| crystal | method | Ti-L bond length (L bound through Ge) [Å] | Ti-L bond length (L bound through Cl) [Å] | IAO charge on the central Ti [e] | QTAIM atomic charge q(Ti) at the central atom [e] |
|---|---|---|---|---|---|
| gaseous Ti(GeH3)Cl3 | PBE0-D3(BJ) | 2.579 | 2.167 | 1.10 | 1.80 |